Simulation summary

the transition state of the gas-phase oxidative addition Ir(MeCp) + NH3 → IrH(MeCp)(NH2), triplet path by ωB97X-D3(BJ) => imag. freq. (abs. value) 1318 cm-1, Hirshfeld partial charge summed over the first reactant's atoms -0.06 e, fragment spin population of reactant 1 1.62
transition state for MoCl₅ + cyclo[CH₂SiH₂CH₂SiH₂] → Mo(CH₂SiH₂CH₂SiH₂Cl)Cl₄ in the gas phase, doublet path; second reactant: a molecular model of a carbosilane ring of two Si; surface modeled: a low-k organosilicate by ωB97X-V => imag. freq. (abs. value) 258 cm-1, r(Cl–Si) for the extra bond linking the two reactants 2.91 angstrom, Cl-Si MBO (additional reactant–reactant bond) 0.14, Hirshfeld partial charge summed over the first reactant's atoms -0.07 e, fragment spin population of reactant 1 1.00
the transition state of the gas-phase abstraction AlCl3 + CH3 → AlCl2 + CH3Cl, doublet path by ωB97X-D3(BJ) => imag. freq. (abs. value) 564 cm-1, r(Al–C) for the extra bond linking the two reactants 3.93 angstrom, Al-C MBO (additional reactant–reactant bond) 0.18, Hirshfeld partial charge summed over the first reactant's atoms -0.11 e, fragment spin population of reactant 1 0.63
transition state of the gas-phase reaction RuO4 + SiH3NHSiH3 → RuO3(N(SiH3)2)(OH), singlet path; second reactant: a molecular model of an imide bridge; surface modeled: silicon nitride by ωB97X-D3(BJ) (remark: spin-contaminated) => imag. freq. (abs. value) 1501 cm-1, Hirshfeld partial charge summed over the first reactant's atoms 0.06 e, magnitude of the net spin population on the first reactant's atoms 0.16
the transition state of the gas-phase ligand exchange Ir(MeCp)(chd) + AlH3 → IrH(chd) + AlH2(MeCp), singlet path, step 1 of 2; chd: 1,3-cyclohexadiene by ωB97X-D3(BJ) => imag. freq. (abs. value) 315 cm-1, r(Ir–Al) for the extra bond linking the two reactants 2.78 angstrom, Ir-Al MBO (additional reactant–reactant bond) 0.28, Hirshfeld partial charge summed over the first reactant's atoms 0.26 e
gas-phase silylation TS for RhH(CO)₄ + Si₂H₆ → Rh(SiH₃)(CO)₄ + SiH₄, singlet-state reaction by ωB97X-D3(BJ) => imag. freq. (abs. value) 866 cm-1, r(H–Si) for the extra bond linking the two reactants 1.63 angstrom, H-Si MBO (additional reactant–reactant bond) 0.38, Hirshfeld partial charge summed over the first reactant's atoms -0.35 e
transition state of the gas-phase oxidative addition Ru(PhEt) + NH3 → RuH(PhEt)(NH2), singlet path; PhEt: ethylbenzene by ωB97X-D3(BJ) => imag. freq. (abs. value) 1200 cm-1, Hirshfeld partial charge summed over the first reactant's atoms 0.08 e
the transition state of the gas-phase oxidative addition Ru(C2H5)Cp(CO) + SiH2Cl2 → RuH(SiHCl2)(C2H5)Cp(CO), singlet path by ωB97X-D3(BJ) => imag. freq. (abs. value) 188 cm-1, Hirshfeld partial charge summed over the first reactant's atoms 0.04 e
transition state of the gas-phase reaction Si(CH3)2(N(CH3)2)2 + SiH(OSiH3)3 → Si(CH3)2(N(CH3)2)(Si(OSiH3)3) + HN(CH3)2, singlet path; second reactant: a molecular model of a hydride; surface modeled: silica by ωB97X-D3(BJ) => imag. freq. (abs. value) 102 cm-1, Hirshfeld partial charge summed over the first reactant's atoms 0.40 e
the transition state of the gas-phase ligand exchange MoH2Cp2 + AlH3 → MoH3Cp + AlH2Cp, singlet path, step 2 of 2 by ωB97X-D3(BJ) => imag. freq. (abs. value) 127 cm-1, r(Mo–Al) for the extra bond linking the two reactants 2.94 angstrom, Mo-Al MBO (additional reactant–reactant bond) 0.29, r(H–Al) for the extra bond linking the two reactants 2.16 angstrom, H-Al MBO (additional reactant–reactant bond) 0.16, Hirshfeld partial charge summed over the first reactant's atoms 0.16 e
transition state of the gas-phase oxygen transfer Ir(acac)(CO) + N2O → IrO(acac)(CO) + N2, triplet path; acac: acetylacetonate by ωB97X-D3(BJ) => imag. freq. (abs. value) 264 cm-1, r(Ir–N) for the extra bond linking the two reactants 2.37 angstrom, Ir-N MBO (additional reactant–reactant bond) 0.36, Hirshfeld partial charge summed over the first reactant's atoms 0.30 e, fragment spin population of reactant 1 0.99
gas-phase addition TS for WO₂Cl₂ + N₂H₄ → WO(NH₂NH)(OH)Cl₂, singlet-state reaction by ωB97X-D3(BJ) => imag. freq. (abs. value) 1554 cm-1, Hirshfeld partial charge summed over the first reactant's atoms -0.25 e